Calculated properties

| crystal | space group | case | functional | remark | principal component of A(¹⁷O) with the smallest absolute value [MHz] | ¹⁷O principal hyperfine coupling constant (middle by magnitude) [MHz] | principal component of A(¹⁷O) with the largest absolute value [MHz] | core spin-polarisation contribution to A_iso(¹⁷O) [MHz] |
|---|---|---|---|---|---|---|---|---|
| monoclinic ZrO2 | - | substitutional Mn impurity at the Zr site (MnZr), charge 0, spin 3/2, about C1 symmetry, nucleus: O with 1 Mn at 2.03 Å and 3 Zr at 2.18 to 2.29 Å, 2.03 Å from the atom with the most spin | hybrid DFT (HSE06) | - | -0.81 | -1.17 | 5.32 | -1.39 |
| alpha-Al2O3 | R-3c, no. 167 | C–La complex (CAl–LaAl), charge 0, spin 1/2, about C1 symmetry, nucleus: O with 3 Al at 1.79 to 1.84 Å, 2.45 Å from the atom with the most spin | hybrid DFT (HSE06) | - | -13.8 | -13.8 | -30.2 | 3.86 |
| rutile SnO2 | P42/mnm, no. 136 | substitutional Bi impurity at the Sn site (BiSn), charge 0, spin 1/2, about D2h symmetry, nucleus: O with 2 Sn at 2.04 Å and 1 Bi at 2.16 Å, 2.16 Å from the atom with the most spin, mean of 2 alike | hybrid DFT (HSE06) | - | -69.4 | -70.3 | -115 | 11.2 |
| monoclinic HfO2 | P21/c, no. 14 | substitutional Br impurity at the O site (BrO), charge +2, spin 1/2, on the O site with 3 Hf at a mean 2.08 Å, about C1 symmetry, nucleus: O with 4 Hf at 2.17 to 2.28 Å, 4.89 Å from the atom with the most spin | hybrid DFT (HSE06) | this charge is never the stable one | -2.94 | -2.98 | -15.6 | 3.45 |
| InGaZnO4 | P2/m, no. 10 | N at an interstitial site (N_i), Ga and Zn ordered in rows, charge 0, spin 1/2, about Cs symmetry, nucleus: O with 1 Zn at 1.99 Å and 3 In at 2.13 to 2.18 Å, 3.84 Å from the atom with the most spin, mean of 2 alike | hybrid DFT (HSE06) | - | -2.67 | -2.73 | -6.84 | 0.98 |
| rutile GeO2 | P42/mnm | Ga on Ge's site next to Si on Ge's site, charge 0, spin 1/2, about Cs symmetry, nucleus: O with 1 Si at 1.83 Å and 2 Ge at 1.92 Å, 2.51 Å from the atom with the most spin, mean of 2 alike | hybrid DFT (HSE06) | - | 0.81 | 1.02 | -30.8 | 8.66 |
| rutile (TiO2) | - | substitutional Mn impurity at the Ti site (MnTi), charge -1, spin 2, about D2h symmetry, nucleus: O with 2 Ti at 1.86 to 1.87 Å and 1 Mn at 2.09 Å, 2.09 Å from the atom with the most spin, mean of 2 alike | hybrid DFT (HSE06) | - | -13.0 | -13.2 | -16.2 | 0.38 |
| cubic Y2O3 | - | F–F complex (FO–FO), charge +1, spin 1/2, about C1 symmetry, nucleus: O with 4 Y at 2.22 to 2.33 Å, 4.23 Å from the atom with the most spin | hybrid DFT (HSE06) | this charge is never the stable one | -9.56 | -9.72 | -16.1 | 1.32 |